## Zr<sub>3</sub>CN<sub>2</sub> (space group I4/mmm), O replacing N (ON), 25% O
DFT (PBEsol) results
density of states within about 0.4 eV of the Fermi level: 0.279 states/eV per atom

## Ti<sub>4</sub>CN<sub>3</sub> (space group R-3m), neutral C vacancy (VC), 32-atom cell
DFT (PBE) results
density of states within about 0.4 eV of the Fermi level: 0.398 states/eV per atom

## Sc4Ir7Si6 (space group Im-3m), neutral Ir vacancy (6-fold site), 34-atom cell
r2SCAN meta-GGA results
density of states within about 0.4 eV of the Fermi level: 0.440 states/eV per atom

## SrCaAl<sub>2</sub>O<sub>6</sub> (space group P4/mmm)
r2SCAN+D3(BJ) results
remark: doubtful
density of states within about 0.4 eV of the Fermi level: 0.590 states/eV per atom